Calculated properties

Al3Nb (space group I4/mmm) (D022 structure) was studied in RPBE (remark: not checked against measurements), where its unbound Schottky defect formation energy per f.u. equals 6.86 eV, its exchange antisite (AB + BA) formation energy, defects far apart equals 4.23 eV, its aluminum vacancy-interstitial pair formation energy, defects far apart equals 5.38 eV and its niobium vacancy-interstitial pair formation energy, defects far apart equals 8.31 eV.
KSn2 (space group P63/mmc) (r2SCAN structure) was studied in r2SCAN + Boltzmann transport with a constant mean free path (remark: this method missed its lab check; the bands' parts of the mean Hall coefficient nearly cancel, so unequal scattering could change even its sign), where its apparent carrier concentration from the magnitude of the mean Hall coefficient at 295 K equals 4.42 ×10²² cm⁻³ and its μ_Hall/ℓ (T = 295 K, MFP ℓ in nm) equals 0.831 cm²/Vs.
The C_Al defect in w-aluminum nitride (charge 0, spin 1/2, about Cs symmetry, nucleus: Al with 4 N at 1.87 to 2.03 Å, 3.15 Å from the atom with the most spin) was studied in r2SCAN on HSE06 geometries (remark: the isotropic part lacks core polarization), where its ²⁷Al isotropic hyperfine coupling constant equals 88.9 MHz and its ²⁷Al anisotropic hyperfine constant b (A∥ = a + 2b) equals 4.68 MHz.
(CH3)3CNH2 on N/Ti-terminated TiN(100) was studied in detailed balance with unit sticking on rev-vdW-DF2 (remark: this method missed its lab check on binding energies), where its log10 of the desorption rate constant in s⁻¹ at 200 °C equals 6.6, its log10 of the desorption rate constant in s⁻¹ at 300 °C equals 8.4 and its log10 of the desorption rate constant in s⁻¹ at 400 °C equals 9.6.
SiH2Br2 on the Mo/Si-terminated (110) surface of tetragonal MoSi2 was studied in optB88-vdW//rev-vdW-DF2 (remark: the same calculation in rev-vdW-DF2 missed its lab check; a pose with a barely broken bond is lower; some starts fell apart, so it may be short-lived), where its binding energy to the surface (negative if bound) equals -1.98 eV and its formation energy relative to HBr(g), SiH4(g) and H2(g) equals -3.55 eV.
The W_Hf defect in HZO (space group No. 2) (atomically ordered alloy) was studied in r2SCAN meta-GGA, where its net atomic charge of W from Bader analysis, defect charge state +2 equals 3.15 e, its net atomic charge of W from Bader analysis, defect charge state +1 equals 2.82 e, its net atomic charge of W from Bader analysis, defect charge state 0 equals 2.46 e, its net atomic charge of W from Bader analysis, defect charge state -1 equals 2.17 e and its net atomic charge of W from Bader analysis, defect charge state -2 equals 1.92 e.
Within DFT-LDA, wurtzite ZnO co-doped with Na (8.33% of cation sites) and Ga (8.33% of cation sites) (fully relaxed, single Zn40Na4Ga4O48 SQS, single domain) (remark: not checked against measurements) is found to have an e33 piezoelectric coefficient of 1.38 C/m², an e31 piezoelectric coefficient of -0.61 C/m², an e15 piezoelectric coefficient of -0.50 C/m² and a clamped-film piezoelectric coefficient e31,f of -1.37 C/m².
Within r2SCAN+rVV10//rev-vdW-DF2, adsorbed cyclo[C(CHCH3)CHCHCHCH] on the Si-terminated NiSi2(111) surface (remark: the same calculation in rev-vdW-DF2 missed its lab check) is found to have a binding energy to the surface (negative if bound) of -2.45 eV and a formation energy w.r.t. CH4(g) + H2(g) of 6.89 eV.
The reaction O-H* + HfCl4 → O-HfCl3* + HCl at a full inhibitor layer of acetic acid (bound by AcOH + OH* → C2H3O2* + H2O; 4.1 per nm²), less one molecule per cell, on OH-terminated a-MoO3 (4.1 OH/nm²) as a model for molybdenum native oxide (A = 1.46 nm², P = 10 Pa) was studied in transition-state theory on HSE06-D3(BJ)//r2SCAN+rVV10 (remark: not checked against measurements; a structure isn't fully relaxed; from a constrained structure, not a true saddle; one patch of a glass that a learned potential made; the reference layer relaxed to a lower form; the true top may be higher; with estimated vibrations), where its log10 of the net rate per site in s⁻¹ at 150 °C, ignoring competing reactions equals 4.2, its log10 of the net rate per site in s⁻¹ at 250 °C, ignoring competing reactions equals 4.1 and its log10 of the net rate per site in s⁻¹ at 350 °C, ignoring competing reactions equals 4.1.
Within rev-vdW-DF2, MoO2(acac) adsorbed on Mo(110) (acac: acetylacetonate) (remark: this method missed its lab check) is found to have a formation energy ΔEf with respect to solid molybdenum and gaseous CH4, H2O and H2 of 0.49 eV.
Within DFT (PBEsol), ZrO2 (Pca2₁) (monodomain (001) film at a biaxial strain of -3%, Voigt axes set with 1 on the long axis and 3 on the polarization vector counted from the fluorite structure) (remark: not checked against measurements) is found to have a second-order elastic constant C11 of 460 GPa, a second-order elastic constant C22 of 377 GPa, a second-order elastic constant C33 of 407 GPa, a second-order elastic constant C23 of 158 GPa, a second-order elastic constant C13 of 148 GPa and a second-order elastic constant C12 of 218 GPa.
intermetallic Zr5InPb3 (space group No. 193) (r2SCAN-optimized geometry) was studied in r2SCAN+SOC, where its ρ₀λ product along a (constant mean free path approximation) equals 39.4 ×10⁻¹⁶ Ω m², its resistivity–mean free path product for transport along c, constant-λ approximation equals 15.7 ×10⁻¹⁶ Ω m² and its product of bulk resistivity and electron mean free path ρ0λ (constant λ, conductivity averaged over directions) equals 26.2 ×10⁻¹⁶ Ω m².